- Ti substituting for Al at the Σ7 (321)[-111] symmetric tilt grain boundary in CsCl-type RuAl, substituting for Al 2.8 Å from the boundary plane, one solute atom per 1.00 nm²: r2SCAN (remark: not checked against measurements) bulk-to-segregation-site energy difference for the solute, substitutional in bulk RuAl as reference (negative = exothermic segregation) 0.07 eV
- Ti substituting for Al at the coincidence interface of RuAl(110) with N-terminated TiN(111), one solute atom per 1.64 nm², matched at 13:21 surface cells, rotated by 11.3°, TiN strained by 1.7% and -1.2%: PBEsol (remark: not checked against measurements; an idealized interface, with no sites tried inside the TiN) energy change on moving the solute from a substitutional site in bulk RuAl to the most stable segregation site -0.85 eV